Calculated properties

| Crystal | System | Method | Nearest-neighbour Sb–Pb distance, charge state -1 [Å] | Displacement of Sb from the lattice site in charge state -1 [Å] |
|---|---|---|---|---|
| B1 lead selenide | Sb dopant on a Se site | DD-RSH-CAM | 3.01 | 0.06 |